Computed values

[ωB97M-V//r2SCAN+rVV10 with a CCSD(T) cluster correction] SiOCH model surface of methylated a-SiO₂ (2.8 Si-CH₃/nm², 1.4 OH/nm²), reaction OH* + phenol → OPh* + H2O, A = 1.45 nm² per cell (remark: not checked against measurements; one patch of a glass that a learned potential made; the slab may have a lower form): reaction energy (from the separated reactants to the adsorbed products) = -0.68 eV, reaction energy (from the separated reactants to the separated products) = -0.40 eV, desorption energy of the gaseous product = 0.28 eV
[DFT-LDA] a 5-layer stack of InSe in AbbA BccB AbbA BccB AbbA stacking, sites lettered from the bottom, anions in capitals (remark: not checked against measurements): mean electrostatic potential at layer 2's atoms minus layer 1's (from the bottom) = 3.6 mV, mean electrostatic potential at layer 3's atoms minus layer 2's (from the bottom) = 21.4 mV, mean electrostatic potential at layer 4's atoms minus layer 3's (from the bottom) = -21.4 mV, mean electrostatic potential at layer 5's atoms minus layer 4's (from the bottom) = -3.6 mV
[DFT (r2SCAN)] C on O's site in a stack of amorphous HfO2 between W(110) electrodes with 6.2 more O per nm², 1.0 Å from the electrode's outer plane at interface 1, at a site bonded to 1 Hf + 2 W, 8.8×10¹³ per cm² (remark: one site in one model; not checked against measurements): formation energy at the electrode's Fermi level (against graphite and O2 molecules) = 4.23 eV
[HSE06 ΔSCF on r2SCAN+rVV10 geometries] H-terminated Si₀.₅Ge₀.₅(100)-(2×1) (one H per dimer atom), F atom (in C5H3F6O2; bonded to C; one of 6 alike) of reacted hexafluoroacetylacetone (enol) (turned into C5H3F6O2 (with H from the slab, on Si)), adsorption density 0.82 nm⁻² (remark: its lab check passed, but had no case like this; one random arrangement of the alloy; other products may be lower): core-level F 1s binding energy (from the vacuum level of the adsorbate-free surface, calibrated to one measured line) = 692.79 eV
[r2SCAN-D4//PBE0-D3(BJ)] gas-phase reaction MoMe6 → MoMe5 + Me: bond dissociation enthalpy at 298 K = 89.8 kJ/mol
[r2SCAN+rVV10] otherwise hydrogen-terminated Si(001) 2x1 surface with rebonded SB-type steps, reaction SiHCl3(g) → SiCl3* + H* (dissociative adsorption) at the two atoms of the upper terrace's last dimer (bare Si and bare Si), A = 4.73 nm² per surface cell: zero-point correction to the activation barrier (from the adsorbed state) = -0.02 eV, zero-point correction to the transition-state energy (relative to the separated reactants) = -0.02 eV, zero-point correction to the adsorption energy before reaction = 0.00 eV, zero-point correction to the reaction energy (from the separated reactants to the product) = 0.01 eV
[hybrid DFT (HSE06)] model 4 of a 4H-SiC slab with SiO₂-covered polar surfaces, C atom (bonded to 1 C at 1.64 Å and 3 Si at 1.91 to 1.93 Å; 1.3 Å into the 4H-SiC from the interface at the Si face (0001) of 4H-SiC) in a stack (remark: one small model of the interface): intrinsic-atomic-orbital (IAO) charge of C (ground state) = -0.79 e
[transition-state theory on r2SCAN+rVV10] fluorinated silica glass (SiOF) at 7 at.% F (simulated as Si₃₆F₈O₆₈), one Cl2 molecule, in the ring of 9 Si and 9 O forming one cell's limiting constriction, whose centre lies 2.36 Å from the nearest atom of the undistorted network, shortest contact 2.72 Å for Cl···O (remark: not checked against measurements; the glass is a bond-switching model; may hold only below about 10^4 Pa; uncertain by an order of magnitude or more; a real film may be far more permeable): log10 of the permeability in mol/(m s Pa) (that cell's, dilute gas, 25 °C) = -32.4
[r2SCAN+rVV10] fluorinated monoclinic HfO₂(001) surface bearing 7.6 bridging F/nm², after 0.9 O/nm² were each substituted by 2 F, surface area of 1.05 nm² per cell (remark: a rebuilt layer, which a real surface needn't reach; the starting surface has a lower form): mean Bader charge (added F bonded to 1 Hf) = -0.69 e, mean F-Hf bond length (added F bonded to 1 Hf) = 1.900 Å
[hybrid DFT (HSE06)] Ge, Cᵢ, most favourable atomic arrangement for each defect charge: change in formation energy at a hydrostatic volume change of -1.5% (charge +1, Fermi level at the valence band top) = 98 meV, change in formation energy at a hydrostatic volume change of +1.5% (charge +1, Fermi level at the valence band top) = -95 meV, change in formation energy at -2% biaxial strain in the (001) plane in the most favourable orientation (charge +1, Fermi level at the valence band top) = -18 meV, change in formation energy at +2% biaxial strain in the (001) plane in the most favourable orientation (charge +1, Fermi level at the valence band top) = -134 meV, change in formation energy at -1% strain under uniaxial stress along [110] in the most favourable orientation (charge +1, Fermi level at the valence band top) = -10 meV, change in formation energy at +1% strain under uniaxial stress along [110] in the most favourable orientation (charge +1, Fermi level at the valence band top) = -34 meV
[DFT (r2SCAN)] amorphous Ga-Zn oxide (Ga:Zn = 1:5), Zn atom (with a share of the trapped electrons; neighbours O at 1.93 and 1.98 Å; nearest metal Zn at 2.53 Å; 1.45 Å from the defect) at an O vacancy (charge 0; the missing O was bonded to 4 Zn; nearest metals Zn at 1.5 Å, Zn at 1.7 Å, Zn at 2.0 Å, Zn at 2.1 Å and Zn at 2.8 Å) (remark: a learned potential made the glass): gain of s electrons in the atom's sphere (relative to the same atom without the defect) = 0.09
[ωB97M-V//ωB97X-D3(BJ)] gaseous InMe(OiPr)⁻, anion of: isopropoxo(methyl)indium: ground-state spin multiplicity = 1